Calculated properties

r2SCAN gives BaHfP2O8 in C2/m (+1.5% uniaxial strain along [001]) a calculated band gap of 5.59 eV.
BLYP gives monoclinic Ca₂GaSbO₆ in C2/m a calculated smallest direct gap of 2.593 eV.